compound  symmetry  system  method  remark  result
Hf1 O8 Si1 Ti2  Imm2  -  SevenNet-0 (machine-learned potential)  -  energy of formation -3.01 eV per atom
Al1 Ga1 In1 O6 Sc1  R3  -  SevenNet-0 (machine-learned potential)  -  transverse speed of sound in a polycrystal 3.656 km/s; elastic Debye temperature 550.1 K
Mo1 Se4 W1  R3m  neutral W-on-Mo antisite defect (W_Mo), 24-atom host supercell, chemical potentials taken from the elemental phases  DFT-HSE06  doubtful: it includes the strain energy of another functional's geometry  defect formation energy 0.35 eV
L12 TiRh3  -  (111) surface, film 13.2 angstroms in thickness  DFT-HSE06  -  density of states within about 0.2 eV of the Fermi level 0.642 states/eV per atom
Au3Sb2  -  (0001) film, about 8 Å thick  DFT-HSE06  -  density of states within about 0.2 eV of the Fermi level 0.416 states/eV per atom
Al2 Fe3 Si3  P-1  Br on the Si site (Br_Si) (6-fold site), 1 out of 12  DFT-r2SCAN  doubtful: the result may have an error that comes from the set-up or the analysis  mean distance from the doped site to its 6 nearest neighbours 2.540 Å
MgSc2B6  P6/mmm  -  TM  -  volume 9.7 Å³ per atom
Pt1 S3 Se1 Sn1  Cm  free-standing 2D crystal, thickness of 3 layers  DFT (LDA)  doubtful  electron affinity 5.26 eV
P2 Y1 Zr1  R-3m  (11-20) surface, film 13.3 angstroms in thickness  DFT-HSE06  -  calculated band gap 0.00 eV
MnFeSn4  I422  Re substituting for Mn, 1 in 4  r2SCAN+rVV10  -  density of states within about 0.4 eV of the Fermi level 0.469 states/eV per atom; spin polarisation near the Fermi level -17.70 %; net spin moment of the cell 17.6 μB; largest spin moment on one atom 3.470 μB
Hg1 Si1 Te4 Tl2  I-42m  (001) surface, film 10.5 angstroms in thickness  DFT-HSE06  -  calculated band gap 0.00 eV
Au1 C2 Cu1 V4  P-6m2  -  DFT-r2SCAN  -  lattice constant a 2.902 Å; lattice constant c 13.00 Å
Ca1 Cu2 Si1  R-3m  -  DFT-PBEsol  -  lowest optical phonon at the zone centre (negative if imaginary) 107.6 cm⁻¹
MgNi5  -  (010) film, about 11 Å thick  DFT-r2SCAN  doubtful  work function 4.66 eV
Al6 Nb3 Pt6 Ti1  Pmm2  -  PET-OMAD-S (machine-learned potential)  -  volume 15.4 Å³ per atom
Fe1 Rh3 Sc4  I4/mmm  -  DFT-r2SCAN  -  lattice constant a 4.504 Å; lattice constant c 12.72 Å